Crystal  Space group  Case  Functional  Remark  Result
CaMo2O7  P21  -  r²SCAN  -  electron Frohlich coupling 10.4; hole Frohlich coupling 21.2; mean longitudinal polar phonon 49 meV
CaZn₂As₂  No. 164  -  r²SCAN  -  Frohlich mass (hole) 0.29 m_e; Frohlich mass (electron) 0.25 m_e
C₆H₄BaN₂O₅  No. 2  n-type carriers  r²SCAN with spin–orbit coupling  The electrons are so heavy that they may hop rather than move in bands, which the calculation assumes  Seebeck coefficient at 600 K (doping 1e+18 per cm³) -767 μV/K; Seebeck coefficient at 600 K (doping 1e+19 per cm³) -569 μV/K; Seebeck coefficient at 600 K (doping 1e+20 per cm³) -370 μV/K; Seebeck coefficient at 600 K (doping 1e+21 per cm³) -172 μV/K
Sr₂Cu(HSeO₃)₂(SeO₃)₂  No. 2  -  r²SCAN  -  mean phonon frequency (Sr) 129 cm-1; mean phonon frequency (Cu) 213 cm-1; mean phonon frequency (H) 1662 cm-1; mean phonon frequency (Se) 250 cm-1; mean phonon frequency (O) 423 cm-1
Ag₂InGaTe₄  No. 121  p-type conduction  r²SCAN with spin–orbit coupling  The undoped crystal's own electrons and holes change the coefficient by 10 μV/K or more up to 10¹⁸ per cm³ at 300 K, up to 10¹⁹ at 600 K and up to 10²⁰ at 900 K, and the second set's often at heavier doping and lower temperature too. Those values, of which some even have their sign reversed, hang on the gap, and on giving electrons and holes the same relaxation time. r2SCAN usually makes a gap too narrow. HSE06 gives these bands a gap of 0.43 eV  highest power factor over relaxation time (with a coefficient of at least 100 microvolt per K, 300 K) 5.0 ×10¹⁰ W/(m K² s); highest power factor over relaxation time (with a coefficient of at least 100 microvolt per K, 600 K) 18 ×10¹⁰ W/(m K² s)
NaZnAs  P4/nmm  electrons  r²SCAN with spin–orbit coupling  The undoped crystal's own electrons and holes change the coefficient by 10 μV/K or more up to 10¹⁸ per cm³ at 900 K, and the second set's often at heavier doping and lower temperature too. Those values hang on the gap, and on giving electrons and holes the same relaxation time. r2SCAN usually makes a gap too narrow  highest power factor over relaxation time (300 K) 7.4 ×10¹⁰ W/(m K² s); highest power factor over relaxation time (600 K) 32 ×10¹⁰ W/(m K² s); highest power factor over relaxation time (900 K) 69 ×10¹⁰ W/(m K² s)
rutile TiO₂  -  n-type carriers  HSE06 with spin–orbit coupling  -  highest power factor over relaxation time (300 K) 57 ×10¹⁰ W/(m K² s); highest power factor over relaxation time (600 K) 120 ×10¹⁰ W/(m K² s); highest power factor over relaxation time (900 K) 150 ×10¹⁰ W/(m K² s)
K₂NiAs₂  No. 63  -  r²SCAN+rVV10  -  mean phonon frequency (K) 112 cm-1; mean phonon frequency (Ni) 166 cm-1; mean phonon frequency (As) 146 cm-1